[DFT-r2SCAN] hexagonal CaMg14Zr [P-6m2]: imaginary part of the interband dielectric function at 3 eV = 5.8, imaginary part of the interband dielectric function at 5 eV = 1.9